At the r2SCAN+rVV10 level, HNbTe2 (R3m) shows a calculated band gap of 1.17 eV. According to DFT (r2SCAN), Al4La2Pt3Sc (P-4m2) has a resistivity times mean free path along worst axis of 54.5 ×10⁻¹⁶ Ω m². According to r2SCAN+U+rVV10, Fr2MnCl6 (Fm-3m) has a net moment of 0.00 μB per atom. At the r2SCAN+rVV10 level, AsCl6Cs3 (P21/c) shows an energy above hull of 64 meV/atom, a cohesive energy of 3.09 eV/atom and a density of 3.25 g/cm³. According to r2SCAN+rVV10, Cs2S2SeSi (C2/m) has an electron mass (at 13° from [101]) of 0.83 m_e, an electron mass (along b) of 2.9 m_e and an electron mass (at 9° from [10−1]) of 3.4 m_e. At the r2SCAN+rVV10 level, GaGeTe3 (Cmc21) shows a permittivity at 633 nm (ε1) of 12 and a permittivity at 633 nm (ε2) of 8.6. At the DFT (r2SCAN) level, Ba4Cu2Nd2O9 (P-4n2) shows a net moment without 4f moments of 0.00 μB per formula unit. According to DFT (r2SCAN), AgIn(SO4)2 (R-3) has an electron density of states mass of 0.49 m_e, an effective density of conduction states at 300 K of 8.6e+18 per cm³, a distance to the next conduction band of 2.30 eV, a hole mass of 8.3 m_e, a hole density of states mass of 23 m_e and an effective density of valence states at 300 K of 2.8e+21 per cm³. According to DFT (r2SCAN), ZrTi5Co4 (P4/mmm) has a bulk modulus of 139 GPa. At the r2SCAN+rVV10 level, RbCaAs (P4/nmm) shows a mean Bader charge (Rb) of 0.72 e, a mean Bader charge (Ca) of 1.37 e and a mean Bader charge (As) of -2.09 e. According to DFT (r2SCAN), Mg3Rh2PdIn3 (P-62m) has a mean Bader basin volume (Mg) of 6.0 Å³, a mean Bader basin volume (Rh) of 23.9 Å³, a mean Bader basin volume (Pd) of 28.3 Å³ and a mean Bader basin volume (In) of 21.8 Å³. According to r2SCAN+rVV10, Cl2F2Np (P-1) has an electron mass (at 19° from [110]) of 43 m_e and an electron mass (at 18° from a) of 46 m_e. At the DFT (r2SCAN) level, P2Ru3Sc3Si (P-62m) shows an interband ε2 (3 eV) of 18 and an interband ε2 (5 eV) of 9.3. According to r2SCAN shifted to the HSE06 gap, ZnIr2S4 (Fd-3m) has a refractive index at long wavelengths of 3.07, an electronic permittivity of 9.39, a refractive index at 589 nm of 3.54, an onset of direct absorption at 1 per μm of 2.18 eV, a calculated onset above band gap of 0.05 eV and an onset of direct absorption at 10 per μm of 2.54 eV. According to DFT (r2SCAN), Pt2TiZn2 (C2/m) has a mean Bader charge (Ti) of 1.55 e, a mean Bader charge (Pt) of -1.09 e and a mean Bader charge (Zn) of 0.31 e. According to hybrid DFT (HSE06), wurtz-stannite Cu2HgSe4Si has a calculated least direct gap of 1.05 eV, a calculated band gap with spin-orbit coupling of 0.99 eV and a calculated least direct gap with spin-orbit coupling of 0.99 eV. According to DFT (r2SCAN), AlLa9Sn2 (P4/mmm) has a plasma frequency of 3.53 eV, a rms Fermi velocity of 3.50 ×10⁵ m/s, a resistivity times mean free path of 15.0 ×10⁻¹⁶ Ω m², a lowest plasma frequency of 3.50 eV, a highest plasma frequency of 3.55 eV and a resistivity times mean free path along best axis of 14.7 ×10⁻¹⁶ Ω m². At the hybrid DFT (HSE06) level, ZnNi9O10 (P-1) shows a calculated band gap of 4.18 eV. At the DFT (r2SCAN) level, B2EuH6 (C2/m) shows a mean electron mass of 0.61 electron masses. According to DFT (r2SCAN), PtRh3Sn2 (Pmc21) has a states at the Fermi level per eV per atom of its element (Rh 4d) of 0.87, a states at the Fermi level per eV per atom of its element (Pt 5d) of 0.40, a states at the Fermi level per eV per atom of its element (Sn 5s) of 0.043 and a states at the Fermi level per eV per atom of its element (Sn 5p) of 0.15. At the DFT (r2SCAN) level, AuSSe2SrY (Cmcm) shows a field gradient Vzz (Sr) of -1.50 ×10²¹ V/m², a field gradient's asymmetry (Sr) of 0.68, a quadrupole coupling size (Sr) of 11.1 MHz, a highest NQR line (Sr) of 1.77 MHz, a field gradient Vzz (Y) of 2.27 ×10²¹ V/m² and a field gradient's asymmetry (Y) of 0.47. According to DFT (r2SCAN), B6LaW2 (Immm) has a colour CIELAB (L*) of 76, a colour CIELAB (a*) of 0.00, a colour CIELAB (b*) of 5 and a colour CIELAB (C*) of 5. At the DFT (r2SCAN) level, SrNi5Ge3 (Cmcm) shows a colour CIELAB (L*) of 79, a colour CIELAB (a*) of 2, a colour CIELAB (b*) of 4 and a colour CIELAB (C*) of 5. At the DFT (r2SCAN) level, BBaLiO3 (P21/c) shows a shear modulus of 35.4 GPa, a Young's modulus of 91.3 GPa, a Poisson ratio of 0.29, a density of 4.46 g/cm³, a hydrostatic bulk modulus of 69.1 GPa and a universal anisotropy index of 0.74.